DFT results

NbWO4 in I-4m2 by DFT (PBE) -> density of electronic states g(E) within roughly 0.2 eV on either side of the Fermi level 0.230 states/eV per atom
Ga<sub>2</sub>NP in R3m, no. 160 by DFT-LDA -> density of electronic states g(E) within roughly 0.2 eV on either side of the Fermi level 0.077 states/eV per atom
ordered Ta<sub>0.5</sub>Nb<sub>0.5</sub>N in P3m1, no. 156 by DFT-LDA -> density of electronic states g(E) within roughly 0.2 eV on either side of the Fermi level 0.244 states/eV per atom, ⟨v<sub>F</sub>⟩ 3.463 10⁵ m/s
RuCo in Pm-3m, no. 221 by DFT (PBE) -> density of electronic states g(E) within roughly 0.2 eV on either side of the Fermi level 1.754 states/eV per atom, ⟨v<sub>F</sub>⟩ 3.174 10⁵ m/s, electron spin polarization in an energy window around E<sub>F</sub> -46.31 %, maximum site-projected spin moment 1.393 μB
WMo5 in P2/m, -0.5% uniaxial strain along [100] by DFT (PBEsol) -> density of electronic states g(E) within roughly 0.2 eV on either side of the Fermi level 0.589 states/eV per atom, longitudinal stress in uniaxial tension (+) or compression (−) -1.466 GPa
ordered Ga<sub>0.5</sub>Al<sub>0.5</sub> in R-3m, no. 166, -2% biaxial strain in the (0001) plane by PBE+D4 -> density of electronic states g(E) within roughly 0.2 eV on either side of the Fermi level 0.390 states/eV per atom
Ti<sub>2</sub>NbC<sub>2</sub>N in I4mm, no. 107, -1.5% uniaxial strain along [100] by DFT (PBEsol) -> density of electronic states g(E) within roughly 0.2 eV on either side of the Fermi level 0.344 states/eV per atom, total energy per atom referenced to zero strain 3.597 meV per atom, longitudinal stress in uniaxial tension (+) or compression (−) -7.468 GPa
hcp thallium, -0.5% biaxial strain in the (0001) plane by DFT (PBEsol) -> density of electronic states g(E) within roughly 0.2 eV on either side of the Fermi level 0.412 states/eV per atom, ⟨v<sub>F</sub>⟩ 11.64 10⁵ m/s, total energy per atom referenced to zero strain 0.303 meV per atom, avg. in-plane stress (+ = tension) -0.317 GPa
B2 RuAl in Pm-3m by DFT-LDA -> density of electronic states g(E) within roughly 0.2 eV on either side of the Fermi level 0.757 states/eV per atom, ⟨v<sub>F</sub>⟩ 5.803 10⁵ m/s
nickeline (NiAs) in P63/mmc by DFT-LDA -> density of electronic states g(E) within roughly 0.2 eV on either side of the Fermi level 0.556 states/eV per atom, ⟨v<sub>F</sub>⟩ 5.772 10⁵ m/s
TaMoS2Se2 in P-6m2, -3% biaxial strain in the (0001) plane by DFT-LDA (remark: doubtful: the average over energy may be far from the value at the Fermi level itself, and can even change the other way) -> density of electronic states g(E) within roughly 0.2 eV on either side of the Fermi level 0.617 states/eV per atom
Sr<sub>2</sub>TiTaO<sub>6</sub> in P4/mmm, no. 123 by DFT (PBEsol) -> density of electronic states g(E) within roughly 0.2 eV on either side of the Fermi level 0.204 states/eV per atom